Task: estimate the optB88-vdW result for Pt at the Zn position in zinc blende ZnSe (space group F-43m, cubic) (1/16 substitution).
Answer: net spin magnetisation per cell 1.998 μ_B and largest atomic spin magnetic moment 0.803 μ_B

Task: estimate the AM05 result for Pb substituting for B in Mg3BN3 (space group P4/mmm) (1 in 8) (remark: doubtful).
Answer: net spin magnetisation per cell 0.014 μ_B and largest atomic spin magnetic moment 0.003 μ_B

Task: estimate the DFT (PBEsol) result for Se at the vanadium position in calcium metavanadate (space group C2/m, monoclinic) (1/6 substitution).
Answer: net spin magnetisation per cell 1 μ_B and largest atomic spin magnetic moment 0.155 μ_B

Task: estimate the optPBE-vdW result for Ti substituting for Hg in β-HgS (space group F-43m) (1 in 27) (remark: doubtful: the moment doesn't fit the electron count, so bands are partly filled on this k-mesh).
Answer: net spin magnetisation per cell 0.666 μ_B and largest atomic spin magnetic moment 0.442 μ_B